Computed values

| formula | functional | remark | result |
|---|---|---|---|
| tetragonal Ta$_{3}$B$_{2}$(100)/orthorhombic Sc$_{2}$S$_{3}$(001) interface | r2SCAN+rVV10 | this method failed a lab check: work of separation | work of separation 2.36 J/m² |
| W(110) deposited on tugarinovite-structured MoO$_{2}$(100) | r2SCAN+rVV10 | - | spacing 1.50 Å |
| Ag(Pd) alloy at 450 K | r2SCAN | - | free energy of segregation to grain boundaries -0.013 eV; segregation energy at the deepest site -0.025 eV; volume added per dissolved atom -3.044 Å³ |
| P-6m2 WC(10-11) on P42/n Ag4SiO4(101) | r2SCAN+rVV10 with HSE06 band edges | this method failed a lab check: a barrier's change between two metals on one substrate | electron barrier 0.44 eV; hole barrier 1.35 eV |